First-principles data

Crystal, Space group, System, Method, Remark, Result
Pd4Si, Fdd2, "Ge substituting for Si, 25% Ge", DFT-r2SCAN, -, density of states N(E) averaged over approximately E_F ± 0.4 eV 0.431 states/eV per atom
Nb₄NiP, "P4/mcc, #124", "neutral interstitial O atom, 24-atom host supercell", DFT-r2SCAN, -, density of states N(E) averaged over approximately E_F ± 0.4 eV 0.720 states/eV per atom
Sc₈ZrN₆, "R-3, #148", -, r2SCAN+SOC, -, density of states N(E) averaged over approximately E_F ± 0.4 eV 0.356 states/eV per atom
Mg₃YScCo₂, "C2/m, #12", -, DFT-HSE06, -, density of states N(E) averaged over approximately E_F ± 0.4 eV 0.376 states/eV per atom
PtPd₂In, "P4/mmm, #123", -, TM, -, density of states N(E) averaged over approximately E_F ± 0.4 eV 0.776 states/eV per atom
Sc6CrTe2, P-62m, "S substituting for Te, 1 in 6", DFT-PBEsol, -, density of states N(E) averaged over approximately E_F ± 0.4 eV 0.814 states/eV per atom
Ta₃NiS₆, "P6₃22, #182", "substitutional Sn impurity at the Ni site, 1 out of 4", vdW-DF2, -, density of states N(E) averaged over approximately E_F ± 0.4 eV 0.442 states/eV per atom; spin polarisation in the vicinity of the Fermi level 3.39 %; total magnetic moment per cell 4.032 μ_B; maximum local spin moment 0.718 μ_B
Pd2Au7CuSn6, Pm, -, DFT-r2SCAN, -, density of states N(E) averaged over approximately E_F ± 0.4 eV 0.326 states/eV per atom
V₄W₃Mn, "P4/mmm, #123", "neutral W monovacancy (8-fold site), 32-atom host supercell", DFT-HSE06, -, density of states N(E) averaged over approximately E_F ± 0.4 eV 0.606 states/eV per atom
YCu3O4, Pm-3n, -, WC, -, density of states N(E) averaged over approximately E_F ± 0.4 eV 0.388 states/eV per atom
Sr₃Ca₂Sb₃, "P6₃/mcm, #193", "neutral Sb monovacancy, 32-atom host supercell", r2SCAN-L, -, density of states N(E) averaged over approximately E_F ± 0.4 eV 0.387 states/eV per atom
BaCaZn, P4/nmm, "Cu substituting for Zn, 1 in 8", DFT-HSE06, -, density of states N(E) averaged over approximately E_F ± 0.4 eV 0.818 states/eV per atom
Ga₄AlN₂AsP₂, "Pm, #6", -, vdW-DF-C09, -, density of states N(E) averaged over approximately E_F ± 0.4 eV 0.079 states/eV per atom
LaTa₄O₁₂, "Im-3m, #229", "neutral interstitial H atom, 34-atom host supercell", DFT-HSE06, -, density of states N(E) averaged over approximately E_F ± 0.4 eV 0.249 states/eV per atom
AuAg₂Sn, "P4/mmm, #123", "neutral Ag monovacancy, 32-atom host supercell", DFT-HSE06, -, density of states N(E) averaged over approximately E_F ± 0.4 eV 0.280 states/eV per atom
ZrNbRu₂, "P4/mmm, #123", -, BEEF-vdW, -, density of states N(E) averaged over approximately E_F ± 0.4 eV 0.999 states/eV per atom
Sc₃Se₂, "Pnma, #62", "substitutional In impurity at the Sc site (site 2 of 3), 1 out of 24", DFT-HSE06, -, density of states N(E) averaged over approximately E_F ± 0.4 eV 0.397 states/eV per atom
LaGeI, "P-3m1, #164", -, r2SCAN-L, -, density of states N(E) averaged over approximately E_F ± 0.4 eV 0.310 states/eV per atom
perovskite LaNiO₃, "R-3c, #167", "substitutional Na impurity at the La site, 1 out of 8", DFT-PBEsol, doubtful, density of states N(E) averaged over approximately E_F ± 0.4 eV 0.495 states/eV per atom; total magnetic moment per cell 1.473 μ_B; maximum local spin moment 0.143 μ_B
V₆FeIr, "Pm-3, #200", -, r2SCAN+rVV10, -, density of states N(E) averaged over approximately E_F ± 0.4 eV 0.703 states/eV per atom
YCo₂Ga₂, "I4/mmm, #139", "substitutional Ta impurity at the Y site, 1 out of 5", r2SCAN+rVV10, -, density of states N(E) averaged over approximately E_F ± 0.4 eV 0.604 states/eV per atom
Ta2Nb4Si5, C2/c, "neutral Nb-on-Ta antisite, 44-atom cell", SOGGA, -, density of states N(E) averaged over approximately E_F ± 0.4 eV 0.512 states/eV per atom
Nb₄GaC₃, "P6₃/mmc, #194", "substitutional P impurity at the C site (site 1 of 2), dopant: P, 16.7%", DFT-HSE06, -, density of states N(E) averaged over approximately E_F ± 0.4 eV 0.309 states/eV per atom
RhPt2Zn4, I4/mmm, "Al substituting for Zn, 25% Al", DFT-PBEsol, -, density of states N(E) averaged over approximately E_F ± 0.4 eV 0.262 states/eV per atom
Sn₂Ge₁₃Si, "Cm, #8", "neutral Ge monovacancy (site 11 of 13), 32-atom host supercell", DFT-PBEsol, doubtful: it relaxed to a cell whose proportions differ from the given one's by over 8%, density of states N(E) averaged over approximately E_F ± 0.4 eV 0.206 states/eV per atom
β-Nb2C, P-31m, "Cd substituting for Nb, 1 in 18", DFT-PBEsol, -, density of states N(E) averaged over approximately E_F ± 0.4 eV 0.497 states/eV per atom
Ti₄Fe₃Pd, "P4/mmm, #123", "neutral Fe monovacancy (site 2 of 3), 32-atom host supercell", TM, -, density of states N(E) averaged over approximately E_F ± 0.4 eV 0.805 states/eV per atom; spin polarisation in the vicinity of the Fermi level 19.88 %; total magnetic moment per cell 3.419 μ_B; maximum local spin moment 1.157 μ_B
LaIrRhAs₂, "Cmme, #67", "substitutional Si impurity at the As site (4-fold site), 1 out of 12", DFT-r2SCAN, -, density of states N(E) averaged over approximately E_F ± 0.4 eV 0.560 states/eV per atom
Nb₂Cr₃Al, "R-3m, #166", "neutral Nb monovacancy, 24-atom host supercell", r2SCAN+rVV10, -, density of states N(E) averaged over approximately E_F ± 0.4 eV 0.749 states/eV per atom
YPtSi₂, "P2₁/m, #11", "neutral Pt-on-Si antisite defect (3-fold site), 32-atom host supercell", DFT-r2SCAN, -, density of states N(E) averaged over approximately E_F ± 0.4 eV 0.318 states/eV per atom
Cu6InO8Cl, Fm-3m, "neutral He interstitial, 32-atom cell", DFT-HSE06, -, density of states N(E) averaged over approximately E_F ± 0.4 eV 0.358 states/eV per atom
Pd₂Sn₄Sb, "R-3m, #166", "substitutional Ag impurity at the Pd site, 1 out of 8", r2SCAN+rVV10, -, density of states N(E) averaged over approximately E_F ± 0.4 eV 0.430 states/eV per atom